DFT results

| crystal | theory | remark | result | expt. |
|---|---|---|---|---|
| Ge–Si heterointerface on Si(110) | HSE06 + SOC | - | electron barrier from the first layer into the second -0.144 eV; hole barrier from the first layer into the second 1.09 eV; calculated first layer's gap 0.173 eV; calculated second layer's gap 1.12 eV | the interface of Ge with Si: valence band offset = 0.78 eV (in size, unstrained, derived from SiGe alloy core levels assumed as reference, spatially resolved EELS); the interface of Si with Ge: conduction band offset = 0.12 eV (Si's edge is the higher, 298 K, n-n heterojunction, Ge grown on cleaved Si, capacitance-voltage) |
| GaAs$_{1-x}$P$_{x}$ (x = 0.125)–AlAs$_{1-x}$Sb$_{x}$ (x = 0.1875) heterointerface on GaAs(001) | HSE06 + SOC | - | electron barrier from the first layer into the second -0.0178 eV; hole barrier from the first layer into the second 0.152 eV; calculated first layer's gap 1.40 eV; calculated second layer's gap 1.54 eV | - |
| In$_{0.1875}$Ga$_{0.8125}$As$_{0.5625}$P$_{0.4375}$–AlAs heterointerface on GaAs(001) | HSE06 + SOC | - | electron barrier from the first layer into the second 0.0394 eV; hole barrier from the first layer into the second 0.410 eV; calculated first layer's gap 1.52 eV; calculated second layer's gap 1.97 eV | - |
| SrTiO$_{3}$–NaSbO$_{3}$ heterointerface on NdGaO$_{3}$(001) | a dielectric-dependent hybrid + SOC | this method failed a lab check: barrier for electrons | electron barrier from the first layer into the second -1.08 eV | - |
| InAs–In$_{0.25}$Al$_{0.75}$As$_{0.5}$Sb$_{0.5}$ heterointerface on In$_{0.75}$Al$_{0.25}$As(001) | HSE06 + SOC | - | electron barrier from the first layer into the second 1.22 eV; hole barrier from the first layer into the second 0.00355 eV; calculated first layer's gap 0.316 eV; calculated second layer's gap 1.54 eV | - |
| InAs–GaSb heterointerface on GaSb(001) | HSE06 + SOC | - | electron barrier from the first layer into the second 0.881 eV; hole barrier from the first layer into the second -0.555 eV; calculated first layer's gap 0.263 eV; calculated second layer's gap 0.589 eV | the interface of GaSb with InAs: valence band offset = 0.51 eV (in size, InAs grown on GaSb); the interface of InAs with GaSb: conduction band offset = 0.88 eV (GaSb's edge is the higher, 300 K) |
| In$_{x}$Ga$_{1-x}$As (x = 0.5625)–In$_{x}$Ga$_{1-x}$P (x = 0.5625) heterointerface on InP(001) | HSE06 + SOC | - | electron barrier from the first layer into the second 0.489 eV; hole barrier from the first layer into the second 0.269 eV; calculated first layer's gap 0.601 eV; calculated second layer's gap 1.36 eV | - |
| In$_{0.375}$Ga$_{0.625}$As$_{0.8125}$Sb$_{0.1875}$–In$_{0.125}$Al$_{0.625}$Ga$_{0.25}$As$_{0.5}$Sb$_{0.5}$ heterointerface on InP(001) | HSE06 + SOC | - | electron barrier from the first layer into the second 0.934 eV; hole barrier from the first layer into the second 0.0853 eV; calculated first layer's gap 0.505 eV; calculated second layer's gap 1.52 eV | - |
| In$_{0.125}$Ga$_{0.875}$As$_{0.1875}$Sb$_{0.8125}$–In$_{0.25}$Al$_{0.1875}$Ga$_{0.5625}$As$_{0.25}$Sb$_{0.75}$ heterointerface on GaSb(001) | HSE06 + SOC | - | electron barrier from the first layer into the second 0.159 eV; hole barrier from the first layer into the second 0.118 eV; calculated first layer's gap 0.355 eV; calculated second layer's gap 0.632 eV | - |
| Si0.5Ge0.5/Si0.03125Ge0.96875 on Si0.25Ge0.75(001) | HSE06 + SOC | - | electron barrier from the first layer into the second 0.297 eV; hole barrier from the first layer into the second -0.386 eV; calculated first layer's gap 0.829 eV; calculated second layer's gap 0.740 eV | - |
| Zn$_{x}$Cd$_{1-x}$Se (x = 0.25)–MgSe heterointerface on Zn$_{0.25}$Cd$_{0.75}$Se(001) | HSE06 + SOC | - | electron barrier from the first layer into the second 1.12 eV; hole barrier from the first layer into the second 0.809 eV; calculated first layer's gap 1.54 eV; calculated second layer's gap 3.47 eV | - |
| In$_{x}$Ga$_{1-x}$As (x = 0.75)–AlAs heterointerface on In$_{0.25}$Al$_{0.75}$As(001) | HSE06 + SOC | - | electron barrier from the first layer into the second 0.718 eV; hole barrier from the first layer into the second 0.638 eV; calculated first layer's gap 0.468 eV; calculated second layer's gap 1.82 eV | - |
| Si$_{1-x}$Ge$_{x}$ (x = 0.59375)–Si$_{0.5}$Ge$_{0.375}$Sn$_{0.125}$ heterointerface on Si(001) | HSE06 + SOC | - | electron barrier from the first layer into the second -0.0929 eV; hole barrier from the first layer into the second -0.168 eV; calculated first layer's gap 0.713 eV; calculated second layer's gap 0.452 eV | - |
| InAs–In$_{x}$Al$_{1-x}$As (x = 0.625) heterointerface on InAs$_{0.75}$P$_{0.25}$(001) | HSE06 + SOC | - | electron barrier from the first layer into the second 0.485 eV; hole barrier from the first layer into the second 0.151 eV; calculated first layer's gap 0.308 eV; calculated second layer's gap 0.943 eV | - |
| In$_{x}$Ga$_{1-x}$As (x = 0.125)–In$_{x}$Ga$_{1-x}$P (x = 0.5) heterointerface on In$_{0.125}$Ga$_{0.875}$As(001) | HSE06 + SOC | - | electron barrier from the first layer into the second 0.338 eV; hole barrier from the first layer into the second 0.447 eV; calculated first layer's gap 1.05 eV; calculated second layer's gap 1.84 eV | - |
| Ge0.875Sn0.125/Si0.3125Ge0.6875 on Si0.5Ge0.5(001) | HSE06 + SOC | - | electron barrier from the first layer into the second 0.0149 eV; hole barrier from the first layer into the second 0.583 eV; calculated second layer's gap 0.892 eV | - |